Computed values

crystal & symmetry & system & theory & remark & result \\
\hline
Li$_{2}$PdSb & F$\bar{4}$3m, no. 216 & r2SCAN structure & r2SCAN meta-GGA & - & product of bulk resistivity and electron mean free path, ρ₀λ, for constant mean free path 11.7 ×10⁻¹⁶ Ω m² \\
Cs$_{2}$In$_{3}$ & I4/mmm, no. 139 & r2SCAN structure & DFT (PBEsol) & its Fermi surface is small, so slight doping could change this greatly; it has a gap, or nearly one, in some functional, so may be no metal & a-axis ρ₀λ figure of merit in the constant-mean-free-path approximation 164 ×10⁻¹⁶ Ω m²; (ρ₀λ)_c, constant mean free path 720 ×10⁻¹⁶ Ω m²; ρλ product (constant mean free path, from the direction-averaged conductivity) 221 ×10⁻¹⁶ Ω m² \\